Computed values

Task: estimate the r2SCAN result for Sc3CO2 (P63/mmc, hexagonal).
Answer: density 4.19 g/cm³, cohesive energy 6.53 eV/atom and states at Fermi level 0.276 per eV per atom

Task: estimate the r2SCAN result for a (001)-oriented surface of Lu2Ti3O7S2 (P21/m, monoclinic).
Answer: ionization energy 6.96 eV